* bare Pt(111), one impact of a neutral 14.3 eV Xe atom, incident at 45° from the normal, on a line that passes 0.92 Å from Pt at the top and 1.05 Å from Pt at the top, slab at 0 K, at the moment of the greatest force on the projectile: r2SCAN molecular dynamics (remark: one trajectory, not a mean) instantaneous force on the projectile 28.7 eV/Å, internuclear distance between the projectile and the closest Pt atom 1.95 Å, vertical distance of the projectile below the host's top atom (negative above it) -1.81 Å, instantaneous projectile kinetic energy 5.71 eV
* ML MoS2, one impact of a neutral 25 eV He atom, incident along the normal, aimed at a point 0.1 Å from the highest Mo atom, on a line that passes 1.77 Å from S at the top and 1.80 Å from S at the top, slab at 0 K, at the moment of the greatest force on the projectile: r2SCAN molecular dynamics (remark: one trajectory, not a mean) instantaneous force on the projectile 89.1 eV/Å, internuclear distance between the projectile and the closest Mo atom 0.99 Å, vertical distance of the projectile below the host's top atom (negative above it) 0.58 Å, instantaneous projectile kinetic energy 0.36 eV
* rearranged form of amorphous SiO2 with F, one impact of a neutral 5 eV Cl atom, incident along the normal, aimed at a point 0.1 Å from the highest Si atom, on a line that passes 0.89 Å from F 0.8 Å above the top and 0.10 Å from Si 0.4 Å below the top, slab at 0 K, at the moment of the greatest force on the projectile: r2SCAN molecular dynamics (remark: one trajectory, not a mean; a learned potential made the glass) instantaneous force on the projectile 6.9 eV/Å, internuclear distance between the projectile and the closest F atom 1.85 Å, vertical distance of the projectile below the host's top atom (negative above it) -2.28 Å, instantaneous projectile kinetic energy 2.71 eV